Calculated properties

| Crystal | Space group | Theory | Result |
|---|---|---|---|
| Fr2SiTe4 | C2/m, no. 12 | r²SCAN+rVV10 | average QTAIM atomic volume of Fr 46.1 Å³; average QTAIM atomic volume of Si 15.7 Å³; average QTAIM atomic volume of Te 49.5 Å³ |
| Ta2NbMn9 | P1 | r2SCAN meta-GGA | average QTAIM atomic volume of Ta 16.2 Å³; average QTAIM atomic volume of Nb 16.0 Å³; average QTAIM atomic volume of Mn 13.4 Å³ |
| SrSc2Ni3 | P4/mmm, no. 123 | r2SCAN meta-GGA | average QTAIM atomic volume of Sr 18.9 Å³; average QTAIM atomic volume of Sc 11.0 Å³; average QTAIM atomic volume of Ni 22.1 Å³ |
| Ba3Np2VO9 | Cc, no. 9 | r²SCAN+U | average QTAIM atomic volume of Ba 23.0 Å³; average QTAIM atomic volume of Np 15.1 Å³; average QTAIM atomic volume of V 8.2 Å³; average QTAIM atomic volume of O 13.8 Å³ |
| Rb2Cu2HfSe4 | C2/m, no. 12 | r²SCAN+rVV10 | average QTAIM atomic volume of Rb 26.2 Å³; average QTAIM atomic volume of Cu 13.7 Å³; average QTAIM atomic volume of Hf 13.4 Å³; average QTAIM atomic volume of Se 30.6 Å³ |
| LiPtH2F8 | P-1, no. 2 | r²SCAN+rVV10 | average QTAIM atomic volume of Li 3.0 Å³; average QTAIM atomic volume of Pt 11.2 Å³; average QTAIM atomic volume of H 1.1 Å³; average QTAIM atomic volume of F 14.2 Å³ |
| RbBaVS4 | P21/m, no. 11 | r²SCAN+rVV10 | average QTAIM atomic volume of Rb 28.2 Å³; average QTAIM atomic volume of Ba 26.2 Å³; average QTAIM atomic volume of V 9.5 Å³; average QTAIM atomic volume of S 33.3 Å³ |
| KBi3O4Cl2 | Cmcm, no. 63 | r2SCAN meta-GGA | average QTAIM atomic volume of K 17.9 Å³; average QTAIM atomic volume of Bi 20.7 Å³; average QTAIM atomic volume of O 13.9 Å³; average QTAIM atomic volume of Cl 30.7 Å³ |
| Y6Cu2N | P21/c, no. 14 | r2SCAN meta-GGA | average QTAIM atomic volume of Y 19.9 Å³; average QTAIM atomic volume of Cu 36.1 Å³; average QTAIM atomic volume of N 16.2 Å³ |
| YbNi2P2 | I4/mmm, no. 139 | r2SCAN meta-GGA | average QTAIM atomic volume of Yb 13.9 Å³; average QTAIM atomic volume of Ni 11.3 Å³; average QTAIM atomic volume of P 16.0 Å³ |
| Hf3FeRu2 | P4/mmm, no. 123 | r2SCAN meta-GGA | average QTAIM atomic volume of Hf 13.2 Å³; average QTAIM atomic volume of Fe 17.2 Å³; average QTAIM atomic volume of Ru 20.8 Å³ |
| lithium manganese hydroxysulfate | P21/c, no. 14 | r²SCAN+U | average QTAIM atomic volume of Li 3.2 Å³; average QTAIM atomic volume of Mn 10.4 Å³; average QTAIM atomic volume of H 1.9 Å³; average QTAIM atomic volume of S 3.4 Å³; average QTAIM atomic volume of O 15.3 Å³ |